Simulation summary

| Compound | Space group | System | Method | Result |
|---|---|---|---|---|
| CaAgGeSi2 | I4mm | - | DFT-PBEsol | bulk resistivity × MFP, c direction 58.09 10⁻¹⁶ Ω m² |
| Sr2PdAgN | No. 123 | - | DFT-PBEsol | bulk resistivity × MFP, c direction 13.87 10⁻¹⁶ Ω m²; ν_VRH 0.286; aggregate compressional wave velocity VP 4.194 km/s; shear sound speed (polycrystalline) 2.297 km/s; Debye temperature ΘD from the average sound velocity 273.0 K |
| PdNiSi | No. 129 | - | DFT-r2SCAN | bulk resistivity × MFP, c direction 29.93 10⁻¹⁶ Ω m² |
| Ir3InAl2 | No. 123 | - | DFT-r2SCAN | bulk resistivity × MFP, c direction 10.56 10⁻¹⁶ Ω m² |
| BaMg2AgSi | No. 107 | - | DFT-r2SCAN | bulk resistivity × MFP, c direction 19.33 10⁻¹⁶ Ω m² |
| TaNbNi2 | No. 123 | - | DFT-PBEsol | bulk resistivity × MFP, c direction 6.135 10⁻¹⁶ Ω m² |
| TiCo2ZnGe2 | No. 164 | - | DFT-r2SCAN | bulk resistivity × MFP, c direction 11.83 10⁻¹⁶ Ω m² |
| Ta2Mo3 | No. 139 | on the lattice of W2Mo3 | DFT-r2SCAN | bulk resistivity × MFP, c direction 8.874 10⁻¹⁶ Ω m² |